Ag2Au2SnPbO4 in C2, -0.5% biaxial strain in the (001) plane / DFT (PBEsol) (remark: without LO-TO splitting) / highest Γ-point phonon frequency: 536 cm^-1
TiZn2Al intermetallic in P4/mmm / HSE06 hybrid DFT / formation energy from the elements: -0.33 eV atom⁻¹